Simulation summary

Formula & Symmetry & Case & Method & Remark & Result \\
\hline
bare Mo(110) & - & surface Mo atom (bonded to 10 Mo, and to Cl and Al of the adsorbate; 0.1 Å above the adsorbate-free surface's top heavy atom) beside intact adsorbed AlCl3, coverage 0.89 per nm² & r2SCAN on r2SCAN+rVV10 geometries & at best metastable, as a reacted form is lower & ground-state Bader charge of Mo 0.17 e; QTAIM charge of Mo in the presence of the core hole, including the hole's charge -0.27 e \\
tantalum metal & Im-3m & - & RPBE + Boltzmann transport & the mean free path is too short for Boltzmann transport to be reliable & ρ$_{ph}$(295 K) 14.0 micro-ohm cm; ρ$_{ph}$(373 K) 17.8 micro-ohm cm; ρ$_{ph}$(673 K) 32.5 micro-ohm cm \\
O in place of one Rh atom 2.2 Å below the Rh(111) surface & - & O relaxes off the site & rev-vdW-DF2 & - & O height above the topmost atoms of the clean surface -0.92 Å; Δr(O) relative to the lattice site 1.24 Å; shortest O–Rh distance 1.94 Å; q$_{Bader}$(O) -0.73 e; maximum host-atom displacement 0.13 Å \\
HfZrO4 & P21 & La on Hf's site, an ordered alloy & DD-RSH-CAM & this method missed its lab check & highest stable charge state 1 e; minimum stable charge state -1 e \\
short-circuited SrRuO$_{3}$/PbTiO$_{3}$/SrRuO$_{3}$ (001) capacitor with a tetragonal P4mm film and SrO-terminated electrodes & - & 17 cation planes thick, ending in TiO2, cubic perovskite SrRuO3 strained to fit the film, abrupt single-domain model, with Hf in place of all the outermost cations at its top interface, polarized away from the top interface, planes counted from the interface that the polarization points away from & r2SCAN+rVV10 & not checked against measurements & DOS at the Fermi level in cation layer 7 7.3e-07 per eV per cation; DOS at the Fermi level in cation layer 8 6e-06 per eV per cation; DOS at the Fermi level in cation layer 9 8.2e-06 per eV per cation; DOS at the Fermi level in cation layer 10 5.2e-05 per eV per cation; DOS at the Fermi level in cation layer 11 0.00056 per eV per cation; DOS at the Fermi level in cation layer 12 0.00053 per eV per cation \\
diniobium nitride & P-31m & Si$_{\mathrm{Nb}}$ defect & r²SCAN & not checked against measurements & E$_{sol}$(Si), μ_Si = E$_{bulk}$(Si), μ_Nb = E$_{bulk}$(Nb) 2.81 eV \\
amorphous In-Ga-Zn oxide (In:Ga:Zn = 1:3:2) & - & O atom (bonded to 1 In, 1 Ga and 1 Zn at 1.85 to 2.14 Å), defect-free, quenched sample 1 & HSE06 on r2SCAN geometries & such values missed their lab check; a learned potential made the glass & ¹⁷O NMR quadrupolar coupling parameter C_Q 4.93 MHz \\
O vacancy near the monoclinic-HfO$_{2}$(001)/amorphous-SiO$_{2}$ interface & - & 6.0 Å into the amorphous SiO2 from interface 1, total charge 0, reaction: Si-Si + a free H atom → Si• + H-Si, or a bridge of H & r²SCAN & one path at one site in one model; not checked against measurements & energy of the initial state relative to the neutral site alone and a free H atom -0.06 eV; energy of the transition state relative to the neutral site alone and a free H atom -0.02 eV; energy of the final state relative to the neutral site alone and a free H atom -0.77 eV \\
amorphous In-Ga-Zn-O (In:Ga:Zn = 4:1:1) & - & In atom (bonded to 6 O; 3.60 Å from the defect) at interstitial H (charge -1; as H on metal; nearest metals In at 1.9 Å, In at 2.1 Å, In at 2.9 Å, In at 3.0 Å and Zn at 3.4 Å) & r²SCAN & not checked against measurements; a learned potential made the glass; usually not the lowest form at this charge; without the cell's charged background, about 0.2 eV higher per unit of positive charge; with the core hole its sign may differ & initial-state contribution to the In 1s binding energy shift from the average over In atoms in the defect-free film -0.08 eV; In 1s binding energy shift in the initial-state approximation, relative to the same atom without the defect -0.46 eV \\
D022 niobium trialuminide & - & Al3Ti-type structure & PBEsol + Boltzmann transport & the same calculation in r2SCAN missed its lab check & a-axis electron mean free path at 295 K, ρλ/ρ$_{ph}$ 33.9 nm; phonon-limited electron mean free path at 295 K along the c axis, calculated as ρλ divided by the phonon-limited resistivity 29.3 nm; λ$_{e}$ along a (current-weighted, T = 295 K) 42.3 nm; current-weighted electron mean free path along the c axis at 295 K 42.6 nm \\
fivefold-coordinated site on the α-AlF$_{3}$ (01-12) surface & - & reaction Al* + 3 F* + Ga(NMe2)3(g) → Al vacancy + AlF2(NMe2)(g) + GaF(NMe2)2(g) at a top Al atom (originally bonded to 5 F), surface area of 1.92 nm² per cell & rev-vdW-DF2//r2SCAN+rVV10 & r2SCAN+rVV10 missed its lab check on which materials etch & ΔE$_{overall}$ per atom removed 4.91 eV \\
amorphous In-Ga-Zn-O (In:Ga:Zn = 3:1:1) & - & Zn atom (bonded to 5 O; 3.97 Å from the defect) at interstitial H (charge -1; as a hydroxyl; nearest metals In at 2.5 Å, Zn at 2.7 Å, In at 2.7 Å, In at 2.8 Å and Zn at 3.1 Å) & r²SCAN & not checked against measurements; a learned potential made the glass; it may ionize in a larger cell; metals trap two of the electrons, and in HSE06 such forms are almost never as stable as charge +1; without the cell's charged background, about 0.2 eV higher per unit of positive charge; with the core hole its sign may differ & initial-state contribution to the Zn 1s binding energy shift from the average over Zn atoms in the defect-free film -0.78 eV; Zn 1s binding energy shift in the initial-state approximation, relative to the same atom without the defect -0.35 eV \\